Calculated properties

Within r2SCAN, Ti₂MoFe₄Sn (103) (space group P4/mmm) is found to have a workfunction of 3.93 eV.

The (021) surface of VCr2C (space group Cmcm) (no spin) was studied in r2SCAN, where its workfunction equals 4.64 eV.

Within r2SCAN, Ti₂MnC₂H (001) (space group P4/nmm) is found to have a workfunction of 3.88 eV.

The (100) surface of Li2AuBi (space group Pnma) was studied in r2SCAN+D4, where its workfunction equals 3.53 eV.

Mn₄Ir₃Al₄ (102) (space group P4/mmm) was studied in r2SCAN, where its workfunction equals 4.04 eV.

Zr₂SnO₂ (102) (space group I4/mmm) was studied in r2SCAN, where its workfunction equals 3.69 eV.

TiAl3-type VPd₃ (001) was studied in r2SCAN, where its workfunction equals 4.48 eV.

Within r2SCAN+rVV10, KNaHgSn (100) (space group P2₁/m) is found to have a workfunction of 2.32 eV.

Within r2SCAN, Mn₃Al₅ (116) (space group I4/mmm) is found to have a workfunction of 4.44 eV.

Fe₉Ni₂Pt₅ (221) (space group P4/mmm) was studied in r2SCAN, where its workfunction equals 4.86 eV.

Ti₂BC (111) (space group Cmcm) was studied in r2SCAN, where its workfunction equals 4.19 eV.

Within r2SCAN, Fe₂CoNi (101) (space group P4/mmm) is found to have a workfunction of 4.28 eV.

Au₂Ga₃Al (110) (space group C222₁) was studied in r2SCAN, where its workfunction equals 4.42 eV.

Within r2SCAN, D019 Mn₃Ge (20-21) is found to have a workfunction of 4.21 eV.

HfNiSi (101) (space group Pnma) (non-spin-polarized) was studied in r2SCAN, where its workfunction equals 3.79 eV.

Within PBEsol, L21 Fe₂CrGa (311) (space group Fm-3m) is found to have a workfunction of 4.12 eV.

Within r2SCAN, the (110) surface of Co5Ga8 (space group P4/mmm) is found to have a workfunction of 4.39 eV.

Within r2SCAN, MoMn (210) (space group Pm-3m) is found to have a workfunction of 4.02 eV.

Within r2SCAN, FeSi (110) (space group C2/m) is found to have a workfunction of 4.85 eV.

Co₆AlSi (112) (space group P4/mmm) was studied in r2SCAN, where its workfunction equals 4.93 eV.

Within r2SCAN+rVV10, the (211) surface of Rh2WO6 (space group P42/mnm) is found to have a workfunction of 5.66 eV.

Within r2SCAN, the (210) surface of TiMnFeAl (space group F-43m) is found to have a workfunction of 3.99 eV.

Ni₂CrS₄ (011) (space group Imma) was studied in r2SCAN, where its workfunction equals 5.73 eV.

Zr₂TaTc₂C₃ (110) (space group I4/mmm) was studied in r2SCAN, where its workfunction equals 3.95 eV.